Computed values

* Zr2Ta2In2C3 (P-3m1, trigonal): r2SCAN, with faces that a learned potential relaxed and DFT didn't E_form of a 5 nm particle from MLFF-relaxed slabs not re-relaxed in DFT -0.457 eV/atom